{"formula": "α-quartz SiO2(0001) with 9.7 geminal silanols per nm²", "case": "etch step (*O)2SiF(OH) + HF(g) → (*O)SiF2(OH) + *OH (HF breaking the Si-O back bond), 1.44 nm² cell", "xc": "ωB97M-V//r²SCAN+rVV10", "remark": "not checked against measurements", "adsorption energy E_ads prior to reaction, with negative values for exothermic adsorption [eV]": -0.47, "ΔE from the separated reactants to the product [eV]": -0.06, "energy of reaction at the most stable site found, referenced to the separated reactants [eV]": -0.33}
{"formula": "H-passivated Si(001)-(2×1) with +3.0% biaxial in-plane strain", "case": "reaction Si2H6(g) + H* → SiH3* + SiH4(g) (exchange with a surface group; the molecule's Si atom gives one of its own H atoms to the leaving group, and takes the surface's) at a surface Si atom, periodic surface cell, 2.51 nm²", "xc": "RPBE//r²SCAN+rVV10", "remark": "not checked against measurements", "E_ads of the unreacted molecule (negative = bound) [eV]": 0.35, "energy change on going from the separated reactants to the separated products [eV]": -0.11, "energy of reaction from isolated reactants to adsorbed products, before any product desorbs [eV]": 0.04, "product desorption energy [eV]": -0.15}